{"compound": "gas-phase oxidative addition IrCp(CO) + SiH2Cl2 → Ir(SiH2Cl)CpCl(CO)", "method": "PBE0-D3(BJ)//ωB97X-D3(BJ)", "remark": "the same calculation in ωB97M-V missed its lab check on activation energies; a lower saddle may exist; strong spin-orbit coupling is left out", "activation enthalpy at 298 K relative to the separated reactants on the triplet surface [kJ mol⁻¹]": 11.9}
{"compound": "OH adsorbed on Si-terminated Mo5Si3(110)", "method": "RPBE//rev-vdW-DF2", "remark": "the same calculation in rev-vdW-DF2 missed its lab check", "ΔE_f [H2O(g)/H2(g) reference] [eV]": -0.59}
{"compound": "trifluoroacetylacetone (enol) adsorbed on amorphous SiO2 with 4.1 OH per nm²", "system": "molecularly adsorbed at 0.69 per nm²", "method": "RPBE-D3//r²SCAN+rVV10", "remark": "the same calculation in r2SCAN+rVV10 missed its lab check; one small patch, and a learned potential made the glass; the surface is metastable, as it has a lower form", "energy of adsorption, negative when adsorption is favorable [eV]": -0.85}
{"compound": "rutile (100) TiO2/HfO2 SL", "system": "3 and 3 cation planes in turn, stress-free, space group P2, the ideal rutile cell's axes, single domain at 0 K and fixed strain", "method": "DFT-PBEsol", "remark": "the same calculation in r2SCAN+rVV10 missed its lab check; the cell is polar, so this may be a frozen ferroelectric's response; undoped rutile TiO2 comes out much too soft", "k value normal to the layers between fields of ±1 MV/cm": 37.8, "electric-field-induced polarisation along the stacking direction at 1 MV/cm [μC cm⁻²]": 3.26, "dielectric energy density under a field of 1 MV/cm applied normal to the layers [J/cm³]": 1.62}
{"compound": "the Σ17 (334)[1-10] symmetric tilt grain boundary in fcc Cu", "method": "RPBE", "remark": "the same calculation in r2SCAN missed its lab check; a lower structure may exist; may depend on the cell's size", "interfacial energy of the grain boundary [J m⁻²]": 0.494}
{"compound": "dissociative attachment of a free electron to NiO2 (gas phase, products NiO⁻ and O)", "method": "CCSD(T)//ωB97X-D3(BJ)", "remark": "not checked against measurements; a ground state's spin is unsure", "thermodynamic threshold (T = 0 K) [eV]": 1.24}
{"compound": "second transition state in the aqueous cleavage of the Si-O bond of Si(OSiH3)2(CH3)-OSiH3 (a cluster model of a low-k organosilicate) by NH2O⁻", "system": "3 further explicit waters, etchant at 1 mol/L, associative path; at this point: Si-O breaks", "method": "B3LYP-D4/C-PCM", "Si-O bond distance (bond to the leaving group) [Å]": 2.389, "imaginary frequency (absolute value) [cm⁻¹]": 144}
{"compound": "isolated neutral Ta–Ta atom pair", "system": "lowest state found, E(AB) − E(A) − E(B)", "method": "scalar-relativistic Hartree-Fock", "remark": "not checked against measurements; lacks spin-orbit coupling, which matters here", "interatomic potential energy U(r) at r = 1.8 Å [eV]": 5.040, "interatomic potential energy U(r) at r = 2 Å [eV]": 1.995}
{"compound": "Ru(0001), with a quarter layer of O in hcp hollows (2×2) versus amorphous SiO2 with 4.1 OH per nm²", "system": "initial uptake of MoOCl4 with no inhibitor, precursor pressure of 10 Pa", "method": "transition-state theory on r²SCAN+rVV10 (no better than guessing on published processes)", "remark": "this method missed its lab check on sticking probabilities; first steps on ideal surfaces, not a film's selectivity; one patch of a glass that a learned potential made; the slab has a lower form; this approach missed its lab check on selectivity; uptake on O-covered Ru may be too high", "log10 of the uptake rate on O-covered Ru over that on SiO2 (250 °C)": 1.2, "log10 of the uptake rate on O-covered Ru over that on SiO2 (400 °C)": 1.8, "log10 of the uptake rate on O-covered Ru over that on SiO2 (550 °C)": 2.3}
{"compound": "OSG (SiCOH) with a Si-CH2-Si to Si-O-Si ratio of 1:3 (Si32C16O48H32 cell)", "system": "reaction Si-O + HCl → Si-Cl + H-O of one molecule with one Si-O bond, at a typical Si–O–Si linkage of 142°, breaking bond 1.62 Å, target Si bonded to 3 O and 1 C, leaving O to 2 Si", "method": "transition-state theory on r²SCAN+rVV10", "remark": "not checked against measurements; the glass is a bond-switching model; may be several orders of magnitude too high; the highest of 2 saddles; rough, as the saddle's unstable mode wasn't resolved; the attacked bond doesn't fully break; a higher saddle may lie on the way; no tunnelling or back reaction", "log10(k/s⁻¹) at 25 °C, with the molecule already next to the bond": -25.6, "log₁₀ of the pseudo-first-order rate constant per bond in s⁻¹, in equilibrium with gas at 1 bar and 25 °C": -29.2}
{"compound": "C solute at the Σ5(210)[001] STGB in bcc Mo", "system": "areal solute density 1/0.89 nm⁻²", "method": "RPBE", "remark": "the same calculation in r2SCAN missed its lab check", "E_seg at the most stable segregation site, relative to an interstitial site in bulk Mo (negative if bound) [eV]": -2.10}
{"compound": "gas-phase dissociation SiH2(NEt2) → SiH(NEt2) + H", "method": "ωB97M-V//ωB97X-D3(BJ)", "remark": "not checked against measurements", "D_0 [eV]": 2.03}
{"compound": "pair of neutral He and Ti atoms in vacuum", "system": "lowest state found, E(AB) − E(A) − E(B)", "method": "scalar-relativistic MP2", "remark": "not checked against measurements", "interatomic potential energy U(r) at r = 0.05 Å [eV]": 8932.8, "interatomic potential energy U(r) at r = 0.07 Å [eV]": 5683.9, "interatomic potential energy U(r) at r = 0.1 Å [eV]": 3380.9, "interatomic potential energy U(r) at r = 0.125 Å [eV]": 2392.5, "interatomic potential energy U(r) at r = 0.15 Å [eV]": 1783.7, "interatomic potential energy U(r) at r = 0.2 Å [eV]": 1093.3}
{"compound": "gas-phase reaction Si(NMe2)3(NEtMe) → Si(NMe2)2(NEtMe) + NMe2", "method": "CCSD(T)//PBE0-D3(BJ)", "remark": "not checked against measurements", "bond dissociation enthalpy, ΔH_298 [kJ mol⁻¹]": 418.6}
{"compound": "β-silicon nitride", "system": "Ge_N defect, charge 0, spin 1/2, on the N site with 3 Si at a mean 1.73 Å, about C3h symmetry, nucleus: Si with 4 N at 1.71 to 1.74 Å, 3.98 Å from the atom with the most spin, mean of 6 alike", "method": "r²SCAN on HSE06 geometries", "remark": "this charge is never the stable one; the isotropic part lacks core polarization", "²⁹Si a_iso [MHz]": -2.43, "A_dip(²⁹Si) (A∥ = A_iso + 2A_dip) [MHz]": -0.21}
{"compound": "H/Si(001)-(2×1)", "system": "reaction Si3H8(g) + H* → SiH3* + Si2H6(g) (exchange with a surface group; the molecule's Si atom gives one of its own H atoms to the leaving group, and takes the surface's) at a surface Ge atom next to Ge, A = 2.36 nm² per surface cell", "method": "RPBE//r²SCAN+rVV10", "remark": "not checked against measurements", "activation energy with respect to the adsorbed reactant [eV]": 1.57, "energy of the transition state above the separated reactants [eV]": 2.02, "backward barrier from the adsorbed products [eV]": 1.97, "maximum uphill energy along the full pathway through desorption, from any state to any later one [eV]": 2.02}
{"compound": "gas-phase dissociative attachment of an electron to Nb(SH)4 (ionic fragment: rearranged Nb(SH)3⁻, neutral fragment: SH)", "method": "PBE0-D3(BJ)//ωB97X-D3(BJ)", "remark": "not checked against measurements", "thermodynamic threshold (T = 0 K) [eV]": 0.47}
{"compound": "elementary step BH3* + Cl* → BH2* + HCl* on Ir(111)", "method": "optB88-vdW//rev-vdW-DF2", "remark": "not checked against measurements", "reaction energy with each species adsorbed separately [eV]": 1.11}
{"compound": "bare (0001)-oriented cobalt surface", "system": "surface Co atom (bonded to 9 Co, and to N of the adsorbate; 0.2 Å above the adsorbate-free surface's top heavy atom) beside reacted N2O (split into N2 (on Co) and O (on Co)), adsorbed at a surface density of 1.19 × 10¹⁴ per cm²", "method": "RPBE ΔSCF on r²SCAN+rVV10 geometries", "remark": "its calibration, in a metal, may not carry over; other products may be lower; about the mean of a spin-split line", "binding energy of the Co 2p3/2 photoemission line (zero at the Fermi level, calibrated using one measured line) [eV]": 778.25}
{"compound": "a free-standing (101) film of 8 cation layers cut from polar orthorhombic (Pca21) HfO2", "system": "polar axis c, with 3 × (O added as a peroxide) on each face per 36 Å² cell", "method": "one-shot HSE06 on r²SCAN+rVV10 orbitals and geometries", "remark": "not checked against measurements; includes the effect of the field from its faces' net charge; it may have no barrier to the lower form; only metastable", "slab energy in excess of the bulk crystal and free O2 at 0 K, divided by the total area of both surfaces [J m⁻²]": 2.563, "energy with respect to the bulk monoclinic (P21/c) phase and isolated O2 at 0 K [meV per cation]": 799.8, "adsorption energy per O atom as peroxide, relative to the bare film and O2 (negative if favorable) [eV]": 0.479}
{"compound": "YPtSn", "space_group": "Pnma, no. 62", "system": "at the r2SCAN equilibrium geometry, lattice constants ordered b < a < c", "method": "DFT-HSE06", "resistivity–mean free path product for transport along a, constant-λ approximation [×10⁻¹⁶ Ω m²]": 24.6, "b-axis ρ₀λ figure of merit in the constant-mean-free-path approximation [×10⁻¹⁶ Ω m²]": 12.7, "ρ₀λ product along c (constant mean free path approximation) [×10⁻¹⁶ Ω m²]": 25.5, "resistivity-mean free path product ρλ in the constant-λ approximation (from the orientationally averaged conductivity) [×10⁻¹⁶ Ω m²]": 18.9}
{"compound": "Rh growth on Rh(211) by thermal ALD, half-cycle A: Rh(CH2CHCH2)3, half-cycle B: O3", "system": "doses: 10 Pa for 2 s then 100 Pa for 10 s, with 5 s purges", "method": "a mean-field microkinetic model on optB88-vdW//rev-vdW-DF2 (worse than guessing on published processes)", "remark": "this model missed its lab check; every site acts as a step edge in the model; the precursor already loosens a ligand as it lands; the model has no sink for the precursor's carbon, so any that stays limits growth; saturation is unsure, as dense layers rebuild the surface; the window has gaps", "lower bound of the atomic layer deposition temperature window, scanned over 50–400 °C [°C]": 250}
{"compound": "amorphous indium zinc oxide with an atomic In:Zn ratio of 1:1", "system": "O atom (bonded to 2 In and 1 Zn; 2.87 Å from the defect) at an O vacancy (charge 0; the missing O was bonded to 4 In; nearest metals In at 1.7 Å, In at 2.2 Å, In at 2.3 Å, In at 2.6 Å and Zn at 3.1 Å)", "method": "DFT-r2SCAN", "remark": "not checked against measurements; a learned potential made the glass; includes a lasting rearrangement of the glass; with the core hole its sign may differ", "initial-state contribution to the O 1s binding energy shift from the average over O atoms in the defect-free film [eV]": -0.59, "ΔE_B(O 1s, initial state) with respect to the same site in the defect-free cell [eV]": -0.11}
{"compound": "near-interface O vacancy in SiO2/4H-SiC(1-100)", "system": "distance to interface 2 = 2.6 Å, in a-SiO2, Si coordination number 2", "method": "TASK", "remark": "one site in one model; the same calculation in HSE06 missed its lab check", "defect effective U parameter centered on charge state +1 [eV]": -0.64}